Formula	Symmetry	System	Method	Remark	Result
Lu$_2$AgAsSe$_2$	I$\bar{4}$m2	at the lattice parameters of AgIn$_2$AsSe$_2$	r2SCAN meta-GGA	-	mean nearest-neighbour distance 2.626 Å; mean Lu-site bond distance (CN = 4) 2.654 Å
Sr3CaS4	Cmmm	-	r2SCAN+D3(BJ)-ATM	-	highest Γ-point phonon frequency of the simulation cell 268.0 cm^-1
Ru$_3$Fe	C2/m	-	DFT-LDA	not the ground state	net magnetization 0.38 Bohr magnetons per atom
Pb$_5$SSe$_2$Te$_2$	R3m	-	MACE-MPA-0 (machine-learned potential)	-	lowest zone-center optical phonon frequency (negative if imaginary) 21.16 cm^-1